Formula & Space group & System & Theory & Remark & Result \\
\hline
cubic copper & Fm$\bar{3}$m, no. 225 & freestanding 1.07-nm-thick (100)-oriented thin film, 6 atomic layers, with 7.8 O atoms/nm² adsorbed in an ordered layer on the top face & PBEsol on rescaled r2SCAN geometries & - & density of states at the Fermi energy per conductor atom 0.318 states/(eV atom) \\
W & Im-3m & randomly placed Al atoms on W sites, 12.0 per 100 lattice sites & PBEsol & - & N(E$_F$) 0.48 states/(eV atom) \\
hexagonal palladium silicide & P$\bar{6}$2m, no. 189 & randomly distributed O interstitials, 3.2 per 100 lattice sites & LDA on PBEsol geometries & many defects may have changed form on relaxing; a cell changed shape, which a film might not allow & N(E$_F$) 0.25 states/(eV atom) \\
orthorhombic nickel monosilicide & Pnma, no. 62 & freestanding 3.06-nm-thick (001)-oriented thin film, 44 atomic layers, both faces Si-terminated and cut 0.59 Å above the next Ni layer & r²SCAN & a slightly lower magnetic state may exist & N(E$_F$) 0.320 states/(eV atom) \\